Computed values

According to PBEsol, a RhCo2Ni2Al5(110) slab [P4/mmm, #123] (6.1 Å thin film) (remark: doubtful) has a spin polarisation near the Fermi level of -0.61 %.
At the HSE06 level, Zn substituting for Au in AuCr4GaS8 [F-43m] (1 in 4) (remark: not the ground state; doubtful) shows a spin polarisation near the Fermi level of -14.14 %.